Computed values

bare (001) surface of monoclinic HfO2, surface Hf atom (bonded to 5 O, and to Cl of the adsorbate; 0.9 Å below the adsorbate-free surface's top heavy atom; one of 2 alike) beside reacted TiCl4 (split into Cl3Ti (on Hf and O) and Cl (on Hf)), at a coverage of 0.95/nm² by PBEsol ΔSCF on r2SCAN+rVV10 geometries (remark: its lab check passed, but had no case like this; the surface is metastable, as it has a lower form; other products may be lower; less sure for a transition metal in a compound) -> hafnium 4f7/2 core-electron binding energy shift (ΔCEBE) from the same level in the substrate -0.15 eV